Simulation summary

When a neutral Zr vacancy defect (v(Zr)) (13-fold site) in PtZr₂Mg [P4mm] (32-atom simulation cell, with respect to the elemental phases) is calculated with PET-MAD-S 1.6 (machine-learned potential), the formation enthalpy is 3.05 eV.

We ran MACE-MPA-0 (machine-learned potential) on Pd₂NiFe₂Mn₂ [I4mm] and found that its cell volume per atom is 12.8 Å³ per atom.